DFT results

[PBEsol] InIrTiMg in F-43m (remark: doubtful): average high-frequency dielectric constant = 22.57, zero-frequency electronic refractive index (directional average) = 4.750
[PBEsol] ordered AlAs0.5Sb0.5 in P-4m2 (remark: doubtful): average high-frequency dielectric constant = 11.30, directionally averaged lattice thermal conductivity κ_L at 300 K = 37.52 W/m·K, κ_L (⊥ c, 300 K) = 38.82 W/m·K, lattice thermal conductivity parallel to c (300 K) = 34.92 W/m·K, average κ_L at 300 K (isotopically pure) = 38.13 W/m·K, zero-frequency electronic refractive index (directional average) = 3.362
[r2SCAN+D3(BJ)] LaSr2NaSe4 in P2/m, -1% isotropic strain within the (001) plane: average high-frequency dielectric constant = 5.136, zero-frequency electronic refractive index (directional average) = 2.266
[PBEsol] NaLi3H4Se4 in C2: average high-frequency dielectric constant = 3.560, zero-frequency electronic refractive index (directional average) = 1.887
[PBEsol] GaPOSe2S in P1: average high-frequency dielectric constant = 5.826, zero-frequency electronic refractive index (directional average) = 2.414
[r2SCAN] CuCdAlTe3 in Cm (remark: doubtful): average high-frequency dielectric constant = 8.445, zero-frequency electronic refractive index (directional average) = 2.906
[r2SCAN] RbBrF2 in P6_3/mmc, +2.25% [0001]/[1-100] shear strain: average high-frequency dielectric constant = 2.111, zero-frequency electronic refractive index (directional average) = 1.453
[r2SCAN] Zn2TiSnO6 in R3: average high-frequency dielectric constant = 4.831, zero-frequency electronic refractive index (directional average) = 2.198, refractive index difference n_e − n_o = -0.165
[PBEsol] Cs2NaInBr6 in Fm-3m: average high-frequency dielectric constant = 3.423, zero-frequency electronic refractive index (directional average) = 1.850, refractive index difference n_e − n_o = 0.000
[EV93] K2CdThS4 in P2/m: average high-frequency dielectric constant = 4.601, zero-frequency electronic refractive index (directional average) = 2.145
[SOGGA] Sn2F3Br in Cmcm, lattice fixed to that of Sn2F3I: average high-frequency dielectric constant = 4.051, zero-frequency electronic refractive index (directional average) = 2.013
[PBEsol] WCaSr2O6 in C2/m: average high-frequency dielectric constant = 4.375, zero-frequency electronic refractive index (directional average) = 2.092